When the band of the N-H stretch of NH bonded to Al and Mo (one mode per cell) at the reacting site after the step N-H* + MoO2Cl2 → N-MoO2Cl* + HCl on NH2/H-terminated AlN(10-10) (one NH2 on each surface Al, one H on each surface N) (0.9 nm² supercell) is calculated with rev-vdW-DF2 (remark: the product may have lower forms), the mean bond length ⟨r⟩ of the stretching bonds is 1.033 Å.
We ran BEEF-vdW on rescaled rev-vdW-DF2 geometries on a layer of atomic H on the Rh(111) surface (10.6 H atoms per nm²) (remark: the same calculation in rev-vdW-DF2 missed its lab check on pure metals) and found that its mean adsorption energy per H atom (H taken from gaseous ½ H2, negative if exothermic) is -0.29 eV.
We ran r2SCAN on an Ar interstitial in o-hafnium dioxide (space group Pca2_1, no. 29) and found that its d_NN(Ar–Hf) at q = +4 is 2.44 Å, its d_NN(Ar–Hf) at q = 0 is 2.39 Å, its d_NN(Ar–O) at q = -1 is 2.41 Å and its d_NN(Ar–O) at q = -2 is 2.40 Å.
When wurtzite Al0.75Sc0.25N with Si on 6.25% of the cation sites and compensating vacancies on 2.08% of the cation sites ((0001) film at 0% biaxial strain, one quasi-random Al32Sc12Si3N48 cell) is calculated with r2SCAN (remark: not checked against measurements), the cell length a is 3.216 Å and the cell parameter c is 5.005 Å.
We ran scalar-relativistic r2SCAN on a single gas-phase pair of neutral Hg and Pb atoms (pair energy minus the sum of the isolated-atom energies, lowest state found) (remark: not checked against measurements; lacks spin-orbit coupling, which matters here) and found that its interaction potential at an internuclear distance of 2 Å is 5.202 eV, its interaction potential at an internuclear distance of 2.2 Å is 1.665 eV, its interaction potential at an internuclear distance of 2.4 Å is 0.194 eV, its interaction potential at an internuclear distance of 2.6 Å is -0.358 eV and its interaction potential at an internuclear distance of 2.8 Å is -0.507 eV.
We ran scalar-relativistic MP2 on a single gas-phase pair of neutral Ca and Cu atoms (vs. E_cm, classical scattering on the repulsive part of V(r), lowest state found) (remark: not checked against measurements) and found that its σ_MT(E = 100 eV) is 3.21 Å², its σ_MT(E = 300 eV) is 1.91 Å², its σ_MT(E = 1000 eV) is 1.02 Å² and its σ_MT(E = 3000 eV) is 0.507 Å².
When the gas-phase dissociative electron attachment e⁻ + C2HF3 → CF2=CH + F⁻ (parent molecule: trifluoroethylene) is calculated with ωB97M-V//ωB97X-D3(BJ) (remark: not checked against measurements), the thermodynamic threshold energy at 0 K is 1.85 eV.
We ran DD-r2SCAN on a substitutional Hg impurity in cubic diamond (carbon) (net magnetization 3 μB (q = +1), 2 μB (q = 0)) (remark: the spin is unsure; such values missed their lab check) and found that its vertical emission energy for recombination of a conduction band electron with the defect in charge state +1 is 3.53 eV, its E_abs for electron photoemission to the conduction band from q = 0 (vertical) is 3.82 eV, its E_em^vert (h⁺ capture, initial q = 0) is 1.76 eV and its vertical valence-band-to-defect transition energy, initial charge +1 is 2.06 eV.